At the MS-B86bl level, orthorhombic perovskite KNbO3 ((010)-plane biaxial strain: +0.8%) shows an E_strained − E_unstrained of 1.219 meV per atom and a mean biaxial stress (tension positive) of 2.091 GPa.